Computed values

compound & system & theory & remark & result \\
\hline
tin on the zinc site with added hydrogen near the interface of a-Al2O3 on a-InGaZn4O7 & depth in a-InGaZn4O7 = 2.3 Å, relative to interface 1 & HSE06 & one site in one model; one charge is only metastable; the glass itself may hold the carrier; this method missed its lab check & (+3/+2) charge transition level above the VBM of amorphous InGaZn4O7 3.04 eV; (+3/+1) charge transition level above the VBM of amorphous InGaZn4O7 2.60 eV \\
nitrogen on the oxygen site with added hydrogen near the interface of a-HfO2 on a-InGaZn4O7 & depth in a-InGaZn4O7 = 6.7 Å, relative to interface 1 & HSE06 & one site in one model; the passivant doesn't stay bonded at the defect; includes a wider rearrangement of the stack; its depth differs with its charge; this method missed its lab check & (+4/+3) charge transition level above the VBM of amorphous InGaZn4O7 1.20 eV; (+3/0) charge transition level above the VBM of amorphous InGaZn4O7 1.46 eV \\